DFT results

We ran r2SCAN meta-GGA on Pd4LaBaGeSi3(113) surface in P4/mmm and found that its E_surf is 0.9 J/m2.

When AlNi6Nb(10-10) surface in P6_3/mmc (non-spin-polarized) is calculated with r2SCAN meta-GGA, the E_surf is 2.5 J/m2.

When Ga8CuAg15B8O32(100) surface in C2 is calculated with r2SCAN meta-GGA, the E_surf is 1.4 J/m2.

We ran r2SCAN+rVV10 on the (111) surface of MnP-type PdSi in Pnma and found that its E_surf is 1.5 J/m2.